DFT results

molybdenum phosphide in P-6m2, substrate-free layer, 0.8 nm thick, parallel to the (0001) plane, 5-atomic-layer slab, Mo termination on both surfaces, ordered O overlayer adsorbed on the upper one at a coverage of 5.5 atoms/nm², 300 K, current ∥ [1-100] by PBEsol on rescaled r²SCAN geometries (remark: not checked against measurements; for the clean film: functionals differ widely on its moments) => ballistic conductance relative to the clean film along the same crystal direction 0.637
molybdenum disilicide in I4/mmm, substrate-free layer, 0.78 nm thick, parallel to the (001) plane, 6 atomic planes, both sides ending in Si 1.29 Å above the adjacent Mo plane as cut, ordered N overlayer adsorbed on the upper side at 9.7 atoms nm⁻², current in the [110] direction at 300 K by r2SCAN (remark: not checked against measurements; for the clean film: very sensitive to the Fermi level) => ballistic conductance relative to the clean film along the same crystal direction 1.84